DFT results

As measured, CdO (Fm-3m) has an optical gap of 2.5 eV (direct). We ran HSE06 on wurtzite CdO and found that its calculated E_gap is 1.11 eV.

As measured, MnSi (P213) has a band gap of 0 eV (a metal, no gap). We ran HSE06 on FeSi-type MnSi and found that its calculated E_gap is 0.00 eV.

When hexagonal Ag3CdAl2 in P-6m2, No. 187 is calculated with r2SCAN, the calculated E_gap is 0.00 eV.

We ran G0W0 with spin-orbit coupling on tetragonal Na2CdO2 in I4/mmm, No. 139 and found that its calculated E_gap is 3.30 eV.

We ran HSE06 on monoclinic ordered In0.5Ga0.5S in P21/m, No. 11 and found that its calculated E_gap is 2.12 eV.

When MgMoN2 in P63/mmc is calculated with HSE06, the calculated E_gap is 1.52 eV.

When triclinic Lu15W8TcO48 in P1, No. 1 is calculated with HSE06, the calculated E_gap is 1.42 eV.

When Cs2MgH4 in I4/mmm is calculated with r²SCAN+rVV10, the calculated E_gap is 3.52 eV.